Simulation summary

Crystal & Space group & Functional & E$_{f}$ [eV atom⁻¹] \\
\hline
Ca3La2N4 & Cm & r2SCAN & -1.15 \\
monoclinic La$_{2}$Te$_{5}$Yb$_{2}$ & P2$_{1}$/m & r²SCAN+rVV10 & -1.83 \\
Mn2Ir & P4/mmm & r2SCAN & -0.34 \\
TiSnSi & P-1 & r2SCAN & -0.44 \\